DFT results

Au migration along the Ti-terminated Rh(111)/TiN(111) coincidence interface, 16:13 coincidence cell, rotation angle 13.9°, TiN strained by -0.4% and -0.4% / DFT-PBEsol (remark: the same calculation in r2SCAN missed its lab check; an idealized interface; metastable, as the host can rebuild around the defect) / segregation energy from its most stable site in bulk Rh (negative if bound): -0.28 eV
Mg at the Σ11 [1-10] symmetric tilt grain boundary with (113) boundary plane in fcc Rh, segregant areal density 1.19 nm^-2 / DFT-PBEsol (remark: the same calculation in r2SCAN missed its lab check) / segregation energy from its most stable site in bulk Rh (negative if bound) (most stable site): -0.23 eV